When K₂NiO₃ [Cmcm] is calculated with r2SCAN+U, the calculated density is 3.47 g/cc.
When Ru₄Sn₂TaY [P4/mmm] is calculated with DFT-r2SCAN, the K0 is 198 GPa.
We ran DFT-r2SCAN on ordered Ti₂NbGa₀.₅Al₀.₅H [C2] and found that its calculated density is 5.74 g/cc, its decomposition energy ΔEd (compound minus competing phases) is 32 meV/atom, its cohesive energy per atom is 4.66 eV atom⁻¹ and its density of states at the Fermi energy is 0.68 per eV per atom.
When As₂Mo₃Te₂ [R3m] is calculated with isotropic Eliashberg theory in r2SCAN, the isotropic Eliashberg Tc (r2SCAN) is 0.3 K.